First-principles data

Formula	Space group	Case	Theory	Remark	Result
amorphous Ga2O3	-	Ga atom (with a share of the trapped electrons; neighbours O at 1.88, 1.97, 2.08 and 2.08 Å; nearest metal Ga at 2.54 Å; 1.65 Å from the defect) at an O vacancy (charge 0; the missing O was bonded to 3 Ga; nearest metals Ga at 1.4 Å, Ga at 1.7 Å, Ga at 2.3 Å, Ga at 3.0 Å and Ga at 3.6 Å)	DFT-r2SCAN	a learned potential made the glass	change in atomic-sphere s occupancy Δn$_s$ (same atom, with the defect minus without) 0.07
the aqueous cleavage of the Si-N bond of Si(NHSiH3)(NH2)2-NHSiH3 (a cluster model of silicon nitride) by F⁻ with NH4⁺	-	3 further explicit waters, etchant at 1 mol/L, its parts already together, associative path	ωB97M-V/C-PCM//B3LYP-D4	this method missed its lab check; the change with temperature is unreliable; probably overstates the barrier, as another protonated group would leave first; ωB97M-V's Si-N barriers are far below those from measured etch rates	log10 k (Eyring, per bond, k in s⁻¹, 80 °C, 1 M preassociated etchant) 2.9
(101)-oriented alpha-cristobalite SiO$_2$ with 4.9 Q3 Si-OH surface sites per nm²	-	band of the umbrella of CH3 bonded to N (one mode per cell) at the reacting site before the step O-Hf(NEtMe)(OH)2* + H2O → O-Hf(OH)3* + HNEtMe (earlier: Hf(NEtMe)4 binds at O-H and loses NEtMe as HNEtMe, then H2O replaces the grafted group's NEtMe with OH, releasing HNEtMe (twice)), cell area 1.6 nm²	DFT-PBEsol	such values missed their lab check in r2SCAN+rVV10	harmonic frequency 1381 cm-1
β-Si$_3$N$_4$(0001) with 6.0 NH$_2$/nm² and 6.0 NH/nm²	-	band of the antisymmetric Si-N stretch of NH bonded to two Si (one mode per cell) at the reacting site before the step N-H* + Si(nPr)Cl3 → N-Si(nPr)Cl2* + HCl, cell area 1.5 nm²	DFT-PBEsol	not checked against measurements; less sure, as it couples to atoms that were held; rough, from few k-points	infrared band strength per cell, summed over the two in-plane axes 540 km/mol
gallium mononitride	-	complex formed by Al replacing Ga and a Ga-site vacancy (Al$_\text{Ga}$–V$_\text{Ga}$), charge -3, C1 symmetry, local vibrational mode: the 2nd highest of 5 found about its light atoms, mostly of atoms other than the defect's Al	RPBE at r2SCAN's lattice	may lie within the host's longitudinal optical band	harmonic vibrational frequency 743 cm-1
bare (0001)-oriented titanium surface	-	C atom (in C3H7O; bonded to 3 H and C; one of 2 alike) of reacted iPrOH (split into C3H7O (on Ti) and H (on Ti)), surface coverage 0.84 nm⁻²	RPBE ΔSCF on r2SCAN+rVV10 geometries	not checked against measurements; other products may be lower	core-level C 1s binding-energy shift (relative to C bonded to 3 H and C in gaseous iPrOH, a mean over 2 such atoms, after adding the adsorbate-free surface's work function) -1.26 eV
In-Ga-Zn oxide (amorphous, 1:3:6 metal atomic ratio)	-	O atom (bonded to 1 Ga and 2 Zn; 2.85 Å from the defect) at interstitial H (charge +1; as a hydroxyl; nearest metals Zn at 2.5 Å, Zn at 2.5 Å, Zn at 2.6 Å, Ga at 3.1 Å and In at 3.6 Å)	LAK on r2SCAN geometries	such values missed their lab check; a learned potential made the glass; includes a lasting rearrangement of the glass	¹⁷O quadrupole coupling constant (C_Q) 4.78 MHz
hafnium(IV) silicate	I4$_1$/amd, tetragonal	complex formed by Al replacing Si and Ti replacing Hf (Al$_\text{Si}$–Ti$_\text{Hf}$), charge 0, spin 1/2, about Cs symmetry, nucleus: Hf with 8 O at 2.10 to 2.41 Å, 2.41 Å from the atom with the most spin	DFT-HSE06	-	atomic spin population (Voronoi partitioning) -0.008 electrons; integrated d spin density inside the atomic PAW sphere -0.007 electrons